Relaxed structures from a DFT study of interstitial O near the interface of Al2SiO5 on GaN(0001)

They can include metastable forms and reference structures, such as a clean host or a free molecule. Learned potentials proposed many of the starting structures, and made any amorphous part.

A periodic cell (Al30Ga75H4N75O77Si15), relaxed in HSE06:
276
Lattice="11.4785 0 0 -0.4415 11.47 0 0.5053 -0.5656 23.5528" pbc="T T T"
N 0.449 1.655 0.029
N 0.99 10.143 0.043
N 2.686 3.963 0.089
N 8.059 5.548 0.08
N 10.278 7.84 0.058
N 7.233 8.603 0.051
N 9.376 10.865 0.084
Ga 8.457 0.717 0.505
Ga 5.386 1.488 0.487
Ga 4.548 4.523 0.502
Ga 1.357 5.346 0.487
Ga 3.63 7.53 0.53
Ga 2.234 2.133 0.6
Ga 10.689 3.01 0.63
Ga 7.574 3.726 0.55
Ga 9.863 5.998 0.601
Ga 6.689 6.826 0.628
Ga 5.846 9.829 0.567
Ga 2.816 10.544 0.593
Ga 0.575 8.338 0.652
Ga 8.934 9.075 0.726
Ga -0.341 11.38 0.72
N 1.352 5.373 2.391
N 8.473 0.688 2.485
N 5.399 1.441 2.47
N 2.301 2.151 2.525
N 7.602 3.733 2.516
N 4.552 4.496 2.472
N 3.608 7.546 2.528
N 5.843 9.877 2.531
N 10.706 2.989 2.583
N 9.815 6.038 2.562
N 6.71 6.806 2.584
N 0.557 8.343 2.586
N 8.944 9.1 2.641
N 2.761 10.61 2.553
N -0.343 11.391 2.637
Ga 2.721 4.022 2.703
Ga 6.717 0.183 3.172
Ga 3.647 0.92 3.188
Ga 0.552 1.718 3.245
Ga 8.926 2.47 3.172
Ga 5.835 3.222 3.157
Ga 11.163 4.782 3.205
Ga 8.042 5.524 3.179
Ga 4.933 6.27 3.171
Ga 1.869 7.041 3.22
Ga 10.272 7.813 3.228
Ga 7.153 8.588 3.206
Ga 4.077 9.325 3.177
Ga 1.002 10.118 3.235
Ga 9.354 10.898 3.226
O 2.269 4.387 4.432
N 6.724 0.177 5.134
N 8.947 2.458 5.131
N 5.865 3.216 5.119
N 8.033 5.524 5.141
N 4.939 6.266 5.134
N 4.077 9.325 5.143
N 3.645 0.894 5.151
N 0.561 1.7 5.197
N 11.109 4.779 5.167
N 1.85 7.086 5.182
N 10.262 7.833 5.179
N 7.155 8.59 5.159
N 0.988 10.131 5.186
N 9.367 10.891 5.172
N 2.835 3.893 5.654
Ga 11.571 -0.085 5.831
Ga 8.487 0.69 5.794
Ga 5.395 1.449 5.783
Ga 10.707 2.987 5.793
Ga 7.623 3.727 5.766
Ga 9.791 6.046 5.783
Ga 6.701 6.801 5.769
Ga 3.634 7.546 5.802
Ga 0.545 8.361 5.832
Ga 8.922 9.101 5.796
Ga 5.828 9.861 5.79
Ga 2.766 10.589 5.821
Ga 2.318 2.091 5.916
Ga 4.615 4.505 5.865
Ga 1.348 5.347 5.87
N 8.499 0.687 7.746
N 5.383 1.458 7.735
N 10.706 2.978 7.747
N 7.61 3.728 7.725
N 9.819 6.043 7.729
N 6.7 6.798 7.723
N 5.825 9.866 7.745
N 11.564 -0.094 7.799
N 4.546 4.51 7.805
N 1.404 5.304 7.81
N 3.643 7.553 7.751
N 0.562 8.367 7.788
N 8.928 9.096 7.751
N 2.752 10.604 7.791
N 2.307 2.158 7.869
Ga 6.72 0.192 8.347
Ga 8.044 5.533 8.316
Ga 0.514 1.69 8.43
Ga 8.944 2.472 8.379
Ga 5.843 3.231 8.4
Ga 2.749 4.006 8.374
Ga 11.131 4.763 8.389
Ga 4.95 6.287 8.434
Ga 1.885 7.076 8.419
Ga 10.27 7.826 8.37
Ga 7.155 8.579 8.363
Ga 4.072 9.318 8.432
Ga 9.349 10.866 8.428
Ga 3.657 0.898 8.451
Ga 0.989 10.143 8.479
N 8.072 5.547 10.243
N 6.715 0.223 10.272
N 8.952 2.49 10.341
N 5.826 3.254 10.34
N 11.158 4.754 10.334
N 1.898 7.063 10.346
N 10.307 7.814 10.308
N 7.143 8.566 10.303
N 3.649 0.906 10.412
N 0.498 1.692 10.386
N 2.74 4.006 10.362
N 4.941 6.263 10.387
N 4.072 9.295 10.387
N 9.312 10.858 10.41
N 0.979 10.175 10.495
Ga 2.291 2.206 10.888
Ga 7.606 3.794 10.868
Ga 9.826 6.044 10.867
Ga 6.722 6.778 10.904
Ga 5.847 9.881 10.898
Ga 8.442 0.715 10.965
Ga 5.413 1.457 10.961
Ga 10.697 3.006 10.998
Ga 4.497 4.501 11.044
Ga 1.433 5.3 10.96
Ga 0.579 8.327 10.955
Ga 8.908 9.02 11.004
Ga 11.485 -0.063 11.063
Ga 3.64 7.524 11.133
Ga 2.817 10.585 11.128
H 9.011 8.652 12.489
O 6.015 10.341 12.609
O 7.586 3.834 12.715
O 9.794 5.681 12.712
O 6.857 6.409 12.689
O 8.348 1.092 12.834
O 5.459 1.822 12.815
O 2.236 2.097 12.752
O 0.96 8.193 12.762
O 11.087 0.384 12.915
O 11.104 3.165 12.899
O 4.16 4.162 12.921
O 1.185 5.461 12.864
O 3.567 7.08 12.909
O 3.299 10.436 12.896
Al 7.116 2.269 13.417
Al 0.62 1.787 13.522
Al 11.142 4.841 13.493
Al 8.201 5.433 13.52
Al 3.864 2.246 13.607
Al 2.152 6.656 13.796
Al 9.505 0.202 13.894
O 8.149 10.107 14.009
Si 6.463 10.084 14.094
Si 0.556 8.824 14.19
Al 6.362 7.046 14.288
Si 4.277 4.77 14.448
Si 2.87 10.802 14.386
O 10.499 8.88 14.479
O 1.337 10.205 14.458
O 3.457 0.9 14.649
O 8.134 7.04 14.627
O 5.963 8.655 14.624
O 5.557 5.607 14.843
Al 8.838 8.641 14.843
O 8.771 4.489 14.895
O 7.123 2.409 15.086
O 4.092 3.257 15.139
O 2.95 5.509 15.106
O 1.164 7.545 15.081
O 6.484 -0.281 15.159
O 0.794 1.737 15.193
O 11.204 5.262 15.267
O 9.726 0.784 15.469
O 3.561 10.291 15.844
Si 9.784 4.777 16.039
Al 0.108 6.774 16.432
O 8.628 9.253 16.409
Al 5.622 -0.372 16.645
Al 1.087 0.864 16.585
Si 6.683 2.44 16.576
Al 3.661 2.404 16.745
O 5.319 1.523 16.835
O 10.121 3.408 16.89
O 0.786 10.616 16.892
Al 9.497 1.37 17.023
O 1.758 3.53 16.996
Al 2.776 5.046 16.967
O 9.717 6.138 16.956
O 6.609 3.887 17.227
O 2.711 1.005 17.311
O 1.47 6.197 17.417
O 11.181 8.18 17.386
Al 2.669 10.66 17.39
O 7.776 1.602 17.523
Al 11.714 3.26 17.741
O 4.01 3.889 17.745
O 3.897 6.614 17.692
O 6.718 6.788 17.727
Si 8.151 9.709 17.823
O 6.541 10.139 17.758
O 11.314 1.405 17.888
Si 0.409 9.448 17.968
O 9.371 -0.272 18.228
Al 8.438 6.745 18.216
O 2.039 9.075 18.187
O 4.225 10.815 18.21
Al 2.422 7.342 18.434
Si 5.328 6.904 18.513
Al 5.562 4.081 18.593
O 8.452 8.452 18.806
Al 10.752 0.159 19.244
O 11.324 4.086 19.23
O 8.83 5.307 19.244
Al 5.45 10.064 19.212
O 11.25 10.21 19.204
O 4.976 8.309 19.261
Al 7.542 1.716 19.38
O 9.164 2.532 19.406
O 5.395 5.588 19.538
O 6.2 2.809 19.636
Si 9.734 4.075 19.654
O 7.088 0.072 19.969
O 2.058 6.973 20.033
O 10.68 0.907 20.894
O 5.345 10.021 21.079
O 1.749 -0.378 21.298
O 7.671 1.972 21.32
O 1.424 2.563 21.28
O 10.062 3.807 21.282
O 2.312 4.739 21.299
O 9.38 7.314 21.302
O 6.353 7.503 21.343
O 8.035 9.851 21.348
O 4.608 2.657 21.407
O 0.253 6.025 21.435
O 2.924 9.031 21.375
Si 6.248 2.937 21.488
Al 0.425 4.234 21.483
O 6.702 4.479 21.489
Al 5.677 5.879 21.485
Si 2.426 6.374 21.468
O 4.058 6.677 21.47
Al 4.609 8.434 21.535
O 0.229 8.648 21.461
Si 6.751 10.793 21.479
Al 9.431 2.131 21.551
Al 0.831 0.988 21.731
Al 7.925 8.14 21.708
Al 3.039 3.22 21.779
Si 1.517 9.588 21.821
Si 10.866 7.314 21.852
H 4.083 0.3 22.52
H 8.522 4.989 22.614
H 9.887 10.224 22.62
N 7.178 -0.349 23.253
N 2.306 6.56 23.314
N 9.462 1.922 23.438
N 6.328 2.675 23.386
N 11.649 4.159 23.435
N 4.108 0.334 23.538
N 5.474 5.731 23.5
N 4.629 8.732 23.498

A periodic cell (Al30Ga75H4N75O77Si15), relaxed in HSE06:
276
Lattice="11.4785 0 0 -0.4415 11.47 0 0.5053 -0.5656 23.5528" pbc="T T T"
N 8.108 5.521 0.029
N 1.027 10.129 0.046
N 3.6 0.93 0.055
N 0.485 1.659 0.071
N 2.694 3.954 0.078
N 10.305 7.832 0.062
N 9.407 10.86 0.082
Ga 8.486 0.716 0.501
Ga 5.408 1.468 0.504
Ga 7.579 3.717 0.547
N 4.956 6.29 0.468
Ga 3.584 7.599 0.463
Ga 4.498 4.443 0.585
Ga 9.893 5.995 0.634
Ga 6.777 6.824 0.578
Ga 5.889 9.821 0.569
Ga 2.835 10.575 0.635
Ga 2.255 2.193 0.719
Ga 10.707 2.998 0.666
Ga 1.448 5.303 0.651
Ga 0.602 8.328 0.681
Ga 8.951 9.071 0.722
Ga -0.31 11.373 0.728
N 3.475 7.704 2.388
N 8.483 0.681 2.482
N 5.422 1.42 2.485
N 7.612 3.731 2.516
N 4.513 4.403 2.549
N 6.827 6.812 2.546
N 5.856 9.854 2.532
N 2.296 2.201 2.638
N 10.704 2.979 2.606
N 1.455 5.304 2.599
N 9.85 6.027 2.58
Ga 4.925 6.322 2.558
N 0.541 8.338 2.606
N 8.947 9.099 2.637
N 2.762 10.645 2.58
N -0.336 11.378 2.643
Ga 6.728 0.16 3.176
Ga 3.657 0.938 3.212
Ga 8.921 2.462 3.18
Ga 5.85 3.21 3.18
Ga 2.778 4.006 3.231
Ga 11.172 4.767 3.228
Ga 8.062 5.516 3.198
Ga 10.269 7.814 3.242
Ga 7.16 8.564 3.224
Ga 4.07 9.327 3.197
Ga 9.361 10.889 3.228
Ga 0.54 1.697 3.263
Ga 1.907 7.085 3.257
Ga 1.012 10.113 3.25
O 4.49 6.715 4.335
N 6.735 0.155 5.141
N 8.937 2.453 5.139
N 5.861 3.189 5.143
N 3.639 0.941 5.174
N 0.545 1.691 5.208
N 2.76 3.99 5.188
N 11.171 4.752 5.174
N 8.089 5.504 5.16
N 1.845 7.078 5.214
N 10.26 7.827 5.192
N 7.162 8.579 5.179
N 4.065 9.379 5.175
N 0.991 10.124 5.201
N 9.371 10.884 5.177
N 5.027 6.218 5.572
Ga 11.577 -0.091 5.838
Ga 8.489 0.681 5.8
Ga 5.412 1.423 5.792
Ga 2.313 2.208 5.825
Ga 10.697 2.974 5.794
Ga 7.613 3.725 5.782
Ga 1.453 5.28 5.817
Ga 9.848 6.026 5.79
Ga 6.81 6.797 5.849
Ga 0.539 8.349 5.845
Ga 8.926 9.099 5.81
Ga 5.831 9.847 5.811
Ga 2.754 10.636 5.838
Ga 4.525 4.41 5.853
Ga 3.59 7.626 5.866
N 5.391 1.445 7.743
N 10.7 2.973 7.747
N 7.609 3.725 7.739
N 9.842 6.033 7.737
N 11.567 -0.097 7.805
N 8.497 0.681 7.752
N 2.304 2.201 7.795
N 4.51 4.472 7.799
N 1.444 5.277 7.767
N 6.743 6.796 7.796
N 3.621 7.589 7.815
N 0.557 8.362 7.802
N 8.929 9.093 7.766
N 5.828 9.857 7.771
N 2.743 10.621 7.808
Ga 8.07 5.518 8.341
Ga 6.721 0.182 8.363
Ga 3.643 0.926 8.419
Ga 0.525 1.692 8.399
Ga 8.942 2.465 8.38
Ga 5.838 3.224 8.393
Ga 2.748 3.997 8.416
Ga 11.16 4.754 8.365
Ga 4.942 6.282 8.389
Ga 1.874 7.064 8.421
Ga 10.27 7.822 8.38
Ga 7.162 8.584 8.404
Ga 9.351 10.866 8.43
Ga 4.067 9.342 8.465
Ga 0.987 10.137 8.485
N 6.712 0.218 10.291
N 8.952 2.483 10.343
N 5.823 3.251 10.334
N 11.165 4.748 10.317
N 8.078 5.534 10.263
N 10.302 7.807 10.319
N 7.145 8.572 10.347
N 3.638 0.92 10.388
N 0.503 1.686 10.367
N 2.731 3.999 10.379
N 4.935 6.259 10.364
N 1.881 7.056 10.351
N 4.068 9.308 10.418
N 9.307 10.857 10.406
N 0.972 10.168 10.504
Ga 2.284 2.201 10.893
Ga 7.603 3.781 10.867
Ga 9.832 6.033 10.861
Ga 6.714 6.769 10.89
Ga 5.843 9.884 10.936
Ga 8.443 0.711 10.969
Ga 5.403 1.458 10.952
Ga 10.7 3 10.975
Ga 4.5 4.503 11.025
Ga 1.427 5.297 10.962
Ga 0.573 8.323 10.967
Ga 8.916 9.023 11.021
Ga 11.478 -0.067 11.05
Ga 3.635 7.519 11.114
Ga 2.806 10.603 11.118
H 9.086 8.716 12.513
O 7.566 3.819 12.713
O 9.784 5.662 12.706
O 6.832 6.396 12.68
O 5.968 10.348 12.652
O 8.338 1.077 12.84
O 5.446 1.814 12.814
O 2.227 2.075 12.758
O 0.933 8.191 12.793
O 11.063 0.369 12.903
O 11.102 3.152 12.884
O 4.152 4.162 12.892
O 1.163 5.468 12.853
O 3.539 7.09 12.896
O 3.265 10.54 12.896
Al 7.105 2.255 13.417
Al 0.6 1.764 13.506
Al 11.136 4.826 13.475
Al 8.181 5.429 13.495
Al 3.859 2.255 13.594
Al 2.11 6.687 13.772
Al 9.488 0.178 13.899
O 8.116 10.089 14.031
Si 6.433 10.067 14.127
Si 0.527 8.838 14.219
Al 6.351 7.039 14.278
Si 4.247 4.785 14.409
Si 2.835 10.847 14.392
O 10.475 8.917 14.534
O 1.311 10.228 14.455
O 8.126 7.042 14.602
O 5.93 8.635 14.645
O 3.442 0.947 14.706
O 5.515 5.623 14.835
O 8.7 4.488 14.885
Al 8.812 8.638 14.871
O 2.899 5.501 15.046
O 7.12 2.344 15.092
O 4.081 3.277 15.111
O 1.125 7.55 15.105
O 6.47 -0.313 15.215
O 0.745 1.658 15.176
O 11.172 5.23 15.248
O 9.697 0.718 15.492
O 3.519 10.296 15.833
Si 9.745 4.738 16.002
Al 11.549 6.738 16.445
O 8.546 9.191 16.453
Al 0.999 0.766 16.564
Si 6.648 2.407 16.571
Al 5.548 -0.342 16.653
Al 3.545 2.353 16.655
O 5.265 1.511 16.832
O 10.078 3.338 16.797
O 1.733 3.469 16.846
Al 2.724 4.999 16.875
O 9.698 6.092 16.936
O 0.716 10.526 16.885
Al 9.451 1.349 17.03
O 6.536 3.87 17.178
O 2.629 0.942 17.29
O 1.448 6.148 17.401
Al 2.598 10.613 17.373
O 3.869 6.562 17.498
O 11.128 8.107 17.457
O 7.742 1.625 17.567
Al 11.69 3.213 17.615
O 6.743 6.785 17.584
O 3.912 3.828 17.711
O 11.284 1.373 17.867
Si 8.13 9.692 17.874
O 6.529 10.164 17.864
Si 0.365 9.388 18.003
O 9.372 -0.305 18.228
Al 8.445 6.731 18.18
O 2.005 9.019 18.178
O 4.159 10.773 18.195
Si 5.306 6.866 18.26
Al 2.44 7.289 18.387
Al 5.46 3.999 18.514
O 8.415 8.411 18.845
O 11.333 4.151 19.026
O 4.888 8.194 19.088
Al 5.325 9.89 19.129
O 11.236 10.194 19.227
Al 10.733 0.151 19.264
O 8.826 5.314 19.259
O 5.354 5.586 19.339
Al 7.576 1.873 19.443
O 9.231 2.575 19.372
Si 9.819 4.113 19.602
O 6.155 2.878 19.654
O 2.189 6.926 20.008
O 7.346 0.291 20.179
O 10.691 0.925 20.905
O 5.453 9.993 20.929
Al 5.611 5.984 21.066
O 10.22 3.84 21.226
O 1.739 -0.375 21.315
O 7.742 2.378 21.333
O 1.426 2.565 21.32
O 2.391 4.701 21.298
O 9.453 7.253 21.291
O 6.38 7.519 21.254
O 2.969 9.091 21.329
O 8.109 9.806 21.338
O 4.595 2.467 21.432
O 0.401 6.037 21.465
Si 2.402 6.332 21.484
O 0.294 8.622 21.451
Si 6.846 10.777 21.455
Al 9.48 2.199 21.551
Si 6.177 2.974 21.552
Al 0.52 4.223 21.617
O 6.316 4.575 21.631
O 4.083 6.698 21.56
Al 4.619 8.496 21.597
Al 7.985 8.102 21.652
Al 0.834 0.99 21.771
Al 3.073 3.164 21.797
Si 1.553 9.598 21.828
Si 10.931 7.301 21.869
H 4.053 0.383 22.59
H 8.63 4.966 22.565
H 9.908 10.218 22.618
N 7.211 -0.363 23.23
N 2.305 6.527 23.334
N 9.49 1.928 23.433
N 6.32 2.665 23.417
N 11.717 4.17 23.531
N 7.77 8.03 23.546
N 4.665 8.797 23.467

A periodic cell (Al30Ga75H4N75O77Si15, charge -1, net moment 1 μB), relaxed in HSE06:
276
Lattice="11.4785 0 0 -0.4415 11.47 0 0.5053 -0.5656 23.5528" pbc="T T T"
N 3.582 0.909 0.024
N 0.463 1.652 0.05
N 0.987 10.124 0.049
N 2.687 3.958 0.057
N 8.053 5.539 0.074
N 10.278 7.829 0.059
N 7.229 8.595 0.057
N 9.375 10.857 0.086
Ga 8.451 0.703 0.517
Ga 5.379 1.485 0.487
Ga 4.547 4.515 0.473
Ga 1.362 5.316 0.504
Ga 10.686 2.996 0.641
Ga 7.565 3.721 0.553
Ga 9.858 5.988 0.6
Ga 6.679 6.814 0.644
Ga 3.63 7.516 0.55
Ga 5.84 9.819 0.58
Ga 2.808 10.541 0.609
Ga 2.237 2.176 0.661
Ga 0.58 8.314 0.669
Ga 8.934 9.062 0.733
Ga -0.338 11.368 0.725
N 4.597 4.481 2.389
N 1.329 5.332 2.401
N 8.465 0.676 2.491
N 5.392 1.43 2.466
N 7.605 3.725 2.513
N 3.608 7.535 2.533
N 5.84 9.869 2.538
N 2.296 2.208 2.605
N 10.689 2.967 2.583
N 9.805 6.032 2.558
N 6.7 6.798 2.591
N 0.57 8.314 2.597
N 8.944 9.088 2.644
N 2.752 10.61 2.563
N -0.344 11.374 2.638
Ga 2.758 4.074 2.854
Ga 5.828 3.221 3.139
Ga 6.706 0.177 3.18
Ga 3.641 0.921 3.202
Ga 8.912 2.461 3.179
Ga 11.14 4.766 3.184
Ga 8.033 5.523 3.185
Ga 4.906 6.233 3.217
Ga 10.281 7.803 3.235
Ga 7.149 8.575 3.216
Ga 4.07 9.313 3.184
Ga 0.999 10.093 3.249
Ga 9.349 10.886 3.231
Ga 0.531 1.7 3.255
Ga 1.894 6.985 3.276
O 2.974 5.05 4.358
N 6.71 0.194 5.14
N 8.927 2.472 5.136
N 5.805 3.242 5.101
N 11.188 4.758 5.135
N 8.07 5.524 5.145
N 4.083 9.336 5.145
N 3.633 0.874 5.156
N 0.507 1.659 5.196
N 5.022 6.325 5.176
N 1.835 7.137 5.227
N 10.262 7.831 5.184
N 7.167 8.609 5.165
N 0.975 10.136 5.197
N 9.347 10.886 5.174
Ga 11.542 -0.108 5.843
Ga 8.476 0.698 5.796
Ga 5.371 1.47 5.784
Ga 10.705 2.989 5.791
Ga 7.581 3.744 5.759
Ga 4.474 4.532 5.779
Ga 1.491 5.272 5.795
Ga 9.849 6.026 5.774
Ga 6.745 6.816 5.793
Ga 3.649 7.55 5.802
Ga 8.923 9.097 5.803
Ga 5.83 9.869 5.794
Ga 2.761 10.572 5.829
Ga 2.261 2 5.919
Ga 0.539 8.366 5.857
N 2.711 3.77 6.009
N 8.498 0.694 7.749
N 5.377 1.468 7.736
N 10.706 2.984 7.746
N 7.61 3.735 7.717
N 9.832 6.043 7.722
N 6.73 6.818 7.744
N 11.549 -0.101 7.811
N 4.574 4.551 7.79
N 1.404 5.34 7.802
N 3.654 7.567 7.758
N 0.557 8.384 7.812
N 8.932 9.099 7.76
N 5.83 9.877 7.752
N 2.753 10.595 7.799
N 2.278 2.092 7.907
Ga 6.716 0.206 8.346
Ga 2.756 4 8.267
Ga 8.057 5.537 8.309
Ga 0.49 1.681 8.444
Ga 8.941 2.484 8.37
Ga 5.832 3.258 8.376
Ga 11.158 4.775 8.371
Ga 4.965 6.299 8.423
Ga 1.89 7.083 8.409
Ga 10.274 7.826 8.374
Ga 7.162 8.592 8.374
Ga 4.077 9.319 8.437
Ga 9.341 10.867 8.436
Ga 3.659 0.886 8.459
Ga 0.987 10.15 8.49
N 8.079 5.552 10.241
N 6.718 0.232 10.274
N 8.95 2.497 10.338
N 5.828 3.261 10.327
N 2.743 4.004 10.323
N 11.162 4.758 10.329
N 1.907 7.075 10.348
N 10.308 7.818 10.317
N 7.148 8.577 10.316
N 3.654 0.906 10.422
N 0.487 1.693 10.402
N 4.949 6.275 10.388
N 4.079 9.305 10.395
N 9.309 10.863 10.421
N 0.979 10.181 10.512
Ga 2.292 2.217 10.863
Ga 7.603 3.801 10.856
Ga 1.448 5.298 10.926
Ga 9.833 6.044 10.86
Ga 6.726 6.783 10.897
Ga 5.85 9.892 10.903
Ga 8.443 0.724 10.966
Ga 5.414 1.47 10.951
Ga 10.694 3.016 10.993
Ga 4.488 4.505 11.006
Ga 0.586 8.328 10.955
Ga 8.912 9.024 11.014
Ga 11.482 -0.06 11.074
Ga 3.648 7.529 11.13
Ga 2.822 10.59 11.133
H 9.023 8.669 12.504
O 6.021 10.356 12.616
O 2.235 2.109 12.74
O 7.589 3.847 12.707
O 9.801 5.69 12.712
O 6.871 6.426 12.687
O 8.349 1.107 12.839
O 5.46 1.834 12.809
O 1.197 5.47 12.849
O 0.964 8.193 12.773
O 11.083 0.391 12.929
O 11.103 3.174 12.901
O 4.159 4.174 12.905
O 3.576 7.1 12.914
O 3.306 10.433 12.903
Al 7.112 2.284 13.408
Al 0.624 1.797 13.511
Al 11.159 4.853 13.475
Al 8.206 5.444 13.511
Al 3.862 2.262 13.592
Al 2.149 6.677 13.779
Al 9.504 0.225 13.91
O 8.151 10.126 14.022
Si 6.465 10.096 14.1
Si 0.559 8.835 14.197
Al 6.367 7.056 14.283
Si 4.273 4.785 14.429
Si 2.873 10.814 14.384
O 10.503 8.892 14.49
O 1.336 10.221 14.455
O 3.458 0.913 14.639
O 8.139 7.055 14.632
O 5.971 8.664 14.629
O 5.554 5.619 14.832
Al 8.839 8.656 14.849
O 8.754 4.502 14.896
O 7.105 2.419 15.076
O 4.084 3.274 15.127
O 2.95 5.527 15.095
O 1.166 7.557 15.09
O 6.481 -0.273 15.168
O 0.796 1.735 15.186
O 11.206 5.269 15.253
O 9.724 0.798 15.491
O 3.557 10.302 15.845
Si 9.787 4.782 16.022
Al 0.111 6.775 16.433
O 8.64 9.272 16.417
Al 1.069 0.835 16.566
Si 6.66 2.439 16.566
Al 5.616 -0.357 16.65
Al 3.621 2.419 16.731
O 5.29 1.532 16.824
O 10.135 3.403 16.855
O 0.781 10.594 16.885
Al 9.486 1.412 17.039
O 1.785 3.527 16.961
Al 2.794 5.061 16.952
O 9.726 6.136 16.951
O 6.606 3.885 17.22
O 2.691 0.998 17.299
O 1.475 6.192 17.415
O 11.183 8.166 17.411
Al 2.665 10.66 17.391
O 7.743 1.58 17.502
Al 0.257 3.251 17.7
O 4.01 3.893 17.743
O 3.897 6.612 17.686
O 6.725 6.781 17.723
Si 8.153 9.715 17.832
O 6.541 10.14 17.766
O 11.325 1.402 17.875
Si 0.409 9.442 17.98
Al 8.445 6.737 18.218
O 2.041 9.073 18.197
O 4.22 10.821 18.213
O 9.361 -0.264 18.252
Al 2.423 7.337 18.442
Si 5.333 6.899 18.506
Al 5.563 4.076 18.589
O 8.455 8.446 18.802
Al 10.754 0.173 19.245
O 11.337 4.079 19.181
O 8.844 5.288 19.231
O 4.975 8.307 19.239
Al 5.444 10.058 19.213
O 11.253 10.222 19.204
O 9.186 2.513 19.302
Al 7.556 1.707 19.366
O 5.396 5.586 19.53
O 6.214 2.803 19.622
Si 9.752 4.046 19.613
O 7.073 0.074 19.98
O 2.048 6.965 20.038
O 10.686 0.905 20.903
O 5.338 10.008 21.078
O 10.079 3.765 21.24
O 1.744 -0.392 21.312
O 7.711 1.994 21.283
O 1.425 2.551 21.273
O 2.306 4.73 21.284
O 9.373 7.314 21.303
O 6.348 7.506 21.338
O 8.029 9.844 21.345
O 4.614 2.66 21.377
O 0.227 6.004 21.428
O 2.921 9.023 21.376
Si 6.259 2.935 21.469
Al 0.428 4.221 21.494
O 6.706 4.48 21.472
Al 5.678 5.879 21.49
Si 2.432 6.362 21.471
O 4.058 6.674 21.458
O 0.228 8.633 21.459
Si 6.742 10.782 21.482
Al 9.45 2.112 21.586
Al 4.603 8.429 21.557
Al 7.919 8.134 21.718
Al 0.841 0.982 21.75
Al 3.042 3.21 21.763
Si 1.513 9.572 21.832
Si 10.861 7.301 21.855
H 4.034 0.327 22.559
H 8.505 4.985 22.609
H 9.883 10.214 22.623
N 7.172 -0.355 23.251
N 6.334 2.658 23.35
N 2.305 6.538 23.314
N 11.643 4.143 23.434
N 9.459 1.908 23.452
N 5.475 5.732 23.479
N 4.621 8.726 23.508
